Y₂TiIn₂ in Immm (on the lattice of Y2ScIn2) was studied in r²SCAN, where its mean nearest-neighbour (NN) spacing equals 3.049 Å and its mean Ti-site bond distance (CN = 4) equals 2.910 Å.
K₆H₄IBr in C2/m was studied in PET-OMat-S (machine-learned potential), where its incompressibility equals 12 GPa.
A15 Ta₃Pt was studied in optB88-vdW, where its average volume per atom equals 17.5 Å³ per atom.
Measurements on AgAlSe2 (chalcopyrite, I-42d) at ambient pressure find a refractive index of 2.47. Within HLE16, chalcopyrite silver aluminum selenide (at 1.5 GPa) is found to have an average ε_∞ of 4.914 and a directionally averaged long-wavelength refractive index of 2.217.
Within WC, Ag₂FeBr₄ in Cmmm is found to have a DOS near E_F (about ±0.4 eV) of 0.434 states/eV per atom, a spin polarisation near the Fermi level of -98.85 % and a largest local spin magnetic moment μ_spin of 3.376 μB.
Within r²SCAN+D3(BJ), Sn₂HfS₂Se₄ in P3m1 is found to have a lowest zone-centre optic mode frequency (negative when imaginary) of 17.36 1/cm.
YLaCu in Cmcm was studied in MACE-MPA-0 (machine-learned potential) (remark: doubtful: it relaxed to a cell whose proportions differ from the given one's by over 8%), where its arithmetic mean of the Voigt and Reuss shear moduli equals 18.58 GPa, its Young's modulus E in the Hill approximation equals 48.95 GPa, its VRH Poisson's ratio equals 0.317, its longitudinal sound velocity v_l (polycrystalline) equals 3.442 km/s, its v_t (polycrystal) equals 1.781 km/s and its Θ_D (elastic) equals 196.6 K.
TaNb₂Au₆ in R3̄m (at 2 GPa) was studied in LDA (VWN), where its DOS near E_F (about ±0.2 eV) equals 0.297 states/eV per atom.
Within r²SCAN, Pb4CdSTe4 in R-3m is found to have a calculated VBM–CBM gap of 0.73 eV.
Within revTPSS, In₃SbSeS in Cmcm (remark: doubtful: it includes the strain energy of another functional's geometry) is found to have a formation energy referenced to the I4/mmm phases of In₃SbSe₂ and In₃SbS₂ of 0.153 meV/atom.
Cs₂SiGeH₆ in Pm was studied in r²SCAN, where its E_form equals -0.21 eV atom⁻¹.
Within PBEsol, SrScPO in Pmc21 (remark: doubtful) is found to have an electron band mass of 0.95 m_e.
Cr₃MnSn₂ in P4mm was studied in LDA, where its DOS near E_F (about ±0.4 eV) equals 1.050 states/eV per atom.
Within MACE-MPA-0 (machine-learned potential), K₂BiIO₆ in Fm3̄m (remark: without LO-TO splitting) is found to have a top zone-centre optical mode of 641 1/cm.
Within revTPSS, LaAg2Ga2 in I4/mmm is found to have an average volume per atom of 20.5 Å³ per atom.
Hf₂ZrTiO₈ in Imm2 was studied in PBEsol, where its average volume per atom equals 12.0 Å³ per atom.
Within N12-SX, WN2 in P-6m2 is found to have a calculated VBM–CBM gap of 1.78 eV.
Within r²SCAN, Cu₂HgSnSeTe₃ in Cm is found to have an average volume per atom of 28.8 Å³ per atom.
AlGa₃O₄F₄ in P6̄m2 was studied in LDA, where its calculated VBM–CBM gap equals 2.69 eV.
KLiIn₂Se₄ in I4̄ was studied in PBEsol, where its static relative permittivity equals 10.2.
Sc₂PbS₄ in R3̄m was studied in r²SCAN+D3(BJ) (remark: without LO-TO splitting), where its top zone-centre optical mode equals 313 1/cm.
ZrTiN2 in Pmmn was studied in PBEsol+DMFT, where its largest persistent d-electron local moment in the paramagnet equals 0.097 μB, its largest instantaneous d-shell magnetic moment equals 1.428 μB and its mass enhancement m*/m equals 1.139.
Within r²SCAN, HfZrN₂O in I4mm (+1.5% uniaxial strain along [110], other dimensions held) is found to have a strain-induced change in total energy of 3.516 meV/atom and a uniaxial normal stress (compression negative) of 4.496 GPa.
CoRh₂Ir in I4̄m2 was studied in SCAN, where its DOS near E_F (about ±0.2 eV) equals 0.832 states/eV per atom, its average Fermi velocity equals 4.219 10⁵ m/s, its spin polarisation near the Fermi level equals -11.95 % and its largest local spin magnetic moment μ_spin equals 2.064 μB.